First-principles data

formula; case; theory; remark; result
Co(CH2CHCH2)(CO)3 + HN(CH3)2 → Co(N(CH3)2)(CO)3 + CH3CHCH2 (protonolysis, gas phase); -; ωB97M-V//ωB97X-D3(BJ); "this method missed its lab check on transition metals' reaction enthalpies; a ground state's spin is unsure"; "heat of reaction ΔH at 298 K 53.0 kJ mol⁻¹; Gibbs free energy of reaction at 100 °C and 1 bar 34.4 kJ mol⁻¹; Gibbs free energy of reaction at 200 °C and 1 bar 30.0 kJ mol⁻¹; Gibbs free energy of reaction at 300 °C and 1 bar 25.6 kJ mol⁻¹; Gibbs free energy of reaction at 400 °C and 1 bar 21.2 kJ mol⁻¹"
the gas-phase protolysis Ta(NH2)F4 + NH3 → Ta(NH2)2F3 + HF; -; ωB97M-V//ωB97X-D3(BJ); this method missed its lab check on transition metals' reaction enthalpies; "heat of reaction ΔH at 298 K 73.5 kJ mol⁻¹; Gibbs free energy of reaction at 100 °C and 1 bar 75.8 kJ mol⁻¹; Gibbs free energy of reaction at 200 °C and 1 bar 76.0 kJ mol⁻¹; Gibbs free energy of reaction at 300 °C and 1 bar 75.9 kJ mol⁻¹; Gibbs free energy of reaction at 400 °C and 1 bar 75.6 kJ mol⁻¹"
gas-phase reaction Mo(N(CH3)2)4 + cyclo[NHSiH2NHSiH2] → Mo(NHSiH2NHSiH2N(CH3)2)(N(CH3)2)3; "second reactant: a molecular model of a silazane ring of two Si; surface modeled: silicon nitride"; r²SCAN-D4//ωB97X-D3(BJ); "not checked against measurements; a structure keeps a stray imaginary mode"; heat of reaction ΔH at 298 K -97.7 kJ mol⁻¹
abstraction reaction MoOCl4 + GeH3 → MoOCl3 + GeH3Cl in the gas phase; -; CCSD(T)//ωB97X-D3(BJ); the same calculation in ωB97M-V missed its lab check on transition metals' reaction enthalpies; heat of reaction ΔH at 298 K -210.9 kJ mol⁻¹
abstraction reaction CoCl2 + SiCl3 → CoCl + SiCl4 in the gas phase; -; CCSD(T)//ωB97X-D3(BJ); "the same calculation in ωB97M-V missed its lab check on transition metals' reaction enthalpies; a large T1 diagnostic"; heat of reaction ΔH at 298 K -40.0 kJ mol⁻¹
the gas-phase oxidative addition Cu(hfac) + N2H4 → Cu(hfac)(NH2)2; hfac: hexafluoroacetylacetonate; PBE0-D3(BJ)//ωB97X-D3(BJ); the same calculation in ωB97M-V missed its lab check on transition metals' reaction enthalpies; heat of reaction ΔH at 298 K -26.5 kJ mol⁻¹
gas-phase silylation Ir(acac)3 + SiH4 → Ir(SiH3)(acac)2 + Hacac; Hacac: acetylacetone (enol), acac: acetylacetonate; PBE0-D3(BJ)//ωB97X-D3(BJ); not checked against measurements; heat of reaction ΔH at 298 K -4.0 kJ mol⁻¹
gas-phase ligand exchange Ir(acac)(cod) + AlCl3 → Ir(cod)Cl + Al(acac)Cl2; acac: acetylacetonate, cod: 1,5-cyclooctadiene; PW6B95-D3(BJ)//ωB97X-D3(BJ); not checked against measurements; heat of reaction ΔH at 298 K -76.6 kJ mol⁻¹
the gas-phase protolysis TaFI4 + HF → TaF2I3 + HI; -; ωB97M-V//ωB97X-D3(BJ); this method missed its lab check on transition metals' reaction enthalpies; "heat of reaction ΔH at 298 K -65.9 kJ mol⁻¹; Gibbs free energy of reaction at 100 °C and 1 bar -67.9 kJ mol⁻¹; Gibbs free energy of reaction at 200 °C and 1 bar -69.0 kJ mol⁻¹; Gibbs free energy of reaction at 300 °C and 1 bar -70.2 kJ mol⁻¹; Gibbs free energy of reaction at 400 °C and 1 bar -71.4 kJ mol⁻¹"
abstraction reaction Ti(CH3)Cl3 + NH2 → Ti(CH2)Cl3 + NH3 in the gas phase; -; PBE0-D3(BJ)//ωB97X-D3(BJ); the same calculation in ωB97M-V missed its lab check on transition metals' reaction enthalpies; heat of reaction ΔH at 298 K -31.8 kJ mol⁻¹
ligand-exchange pathway from Ta(CH3)3Cl2 + AlCl3 to Ta(CH3)2Cl3 + Al(CH3)Cl2 in the gas phase; -; ωB97M-V//ωB97X-D3(BJ); not checked against measurements; "heat of reaction ΔH at 298 K -15.9 kJ mol⁻¹; Gibbs free energy of reaction at 100 °C and 1 bar -22.4 kJ mol⁻¹; Gibbs free energy of reaction at 200 °C and 1 bar -24.2 kJ mol⁻¹; Gibbs free energy of reaction at 300 °C and 1 bar -26.0 kJ mol⁻¹; Gibbs free energy of reaction at 400 °C and 1 bar -27.9 kJ mol⁻¹"
gas-phase ligand exchange NiCl2 + Al(N(CH3)2)3 → Ni(N(CH3)2)Cl + Al(N(CH3)2)2Cl; -; ωB97M-V//ωB97X-D3(BJ); not checked against measurements; "heat of reaction ΔH at 298 K -20.6 kJ mol⁻¹; Gibbs free energy of reaction at 100 °C and 1 bar -34.6 kJ mol⁻¹; Gibbs free energy of reaction at 200 °C and 1 bar -38.5 kJ mol⁻¹; Gibbs free energy of reaction at 300 °C and 1 bar -42.4 kJ mol⁻¹; Gibbs free energy of reaction at 400 °C and 1 bar -46.3 kJ mol⁻¹"
ligand-exchange pathway from RuOF4 + TiCl4 to RuOClF3 + TiCl3F in the gas phase; -; PW6B95-D3(BJ)//ωB97X-D3(BJ); not checked against measurements; heat of reaction ΔH at 298 K -64.0 kJ mol⁻¹
gas-phase reaction of MoOCl3 with HN(CH3)2 giving MoO(N(CH3)2)Cl2 and HCl; -; ωB97M-V//ωB97X-D3(BJ); this method missed its lab check on transition metals' reaction enthalpies; "heat of reaction ΔH at 298 K -5.5 kJ mol⁻¹; Gibbs free energy of reaction at 100 °C and 1 bar 6.7 kJ mol⁻¹; Gibbs free energy of reaction at 200 °C and 1 bar 9.8 kJ mol⁻¹; Gibbs free energy of reaction at 300 °C and 1 bar 12.8 kJ mol⁻¹; Gibbs free energy of reaction at 400 °C and 1 bar 15.7 kJ mol⁻¹"
gas-phase oxidative addition NbHCp2 + N2H4 → NbH(NH2)2Cp2; -; PW6B95-D3(BJ)//ωB97X-D3(BJ); the same calculation in ωB97M-V missed its lab check on transition metals' reaction enthalpies; heat of reaction ΔH at 298 K -196.3 kJ mol⁻¹
ligand-exchange pathway from SnHCl + SiH4 to SnH2 + SiH3Cl in the gas phase; -; ωB97M-V//ωB97X-D3(BJ); not checked against measurements; "heat of reaction ΔH at 298 K 46.7 kJ mol⁻¹; Gibbs free energy of reaction at 100 °C and 1 bar 45.9 kJ mol⁻¹; Gibbs free energy of reaction at 200 °C and 1 bar 45.7 kJ mol⁻¹; Gibbs free energy of reaction at 300 °C and 1 bar 45.4 kJ mol⁻¹; Gibbs free energy of reaction at 400 °C and 1 bar 45.1 kJ mol⁻¹"
protonolysis reaction Hf(CH3O)4(g) + HBr(g) → Hf(CH3O)3Br(g) + CH3OH(g); -; r²SCAN-D4//ωB97X-D3(BJ); the same calculation in ωB97M-V missed its lab check on transition metals' reaction enthalpies; heat of reaction ΔH at 298 K -39.0 kJ mol⁻¹
gas-phase protolysis MoHCp(CO)3 + HCOOH → MoH(HCOO)(CO)3 + CpH; -; ωB97M-V//ωB97X-D3(BJ) (ωB97X-V for some structures); this method missed its lab check on transition metals' reaction enthalpies; "heat of reaction ΔH at 298 K 129.1 kJ mol⁻¹; Gibbs free energy of reaction at 100 °C and 1 bar 122.0 kJ mol⁻¹; Gibbs free energy of reaction at 200 °C and 1 bar 120.1 kJ mol⁻¹; Gibbs free energy of reaction at 300 °C and 1 bar 118.3 kJ mol⁻¹; Gibbs free energy of reaction at 400 °C and 1 bar 116.5 kJ mol⁻¹"
gas-phase ligand exchange SiH(CH3)3 + Si(CH3)3(N(CH3)2) → SiH(CH3)2(N(CH3)2) + Si(CH3)4; -; PBE0-D3(BJ)//ωB97X-D3(BJ); not checked against measurements; heat of reaction ΔH at 298 K 0.5 kJ mol⁻¹
gas-phase silylation reaction ReF6 + SiHCl3 → Re(SiCl3)F5 + HF; -; r²SCAN-D4//ωB97X-D3(BJ); "not checked against measurements; strong spin-orbit coupling is left out"; heat of reaction ΔH at 298 K 84.9 kJ mol⁻¹
the gas-phase abstraction SiH(N(CH3)2)3 + Cl → SiH(N(CH2)(CH3))(N(CH3)2)2 + HCl; -; ωB97M-V//ωB97X-D3(BJ); -; "heat of reaction ΔH at 298 K -52.7 kJ mol⁻¹; Gibbs free energy of reaction at 100 °C and 1 bar -65.7 kJ mol⁻¹; Gibbs free energy of reaction at 200 °C and 1 bar -69.6 kJ mol⁻¹; Gibbs free energy of reaction at 300 °C and 1 bar -73.5 kJ mol⁻¹; Gibbs free energy of reaction at 400 °C and 1 bar -77.5 kJ mol⁻¹"
protonolysis reaction WF3I3(g) + HI(g) → WF2I4(g) + HF(g); -; r²SCAN-D4//ωB97X-D3(BJ); the same calculation in ωB97M-V missed its lab check on transition metals' reaction enthalpies; heat of reaction ΔH at 298 K 46.6 kJ mol⁻¹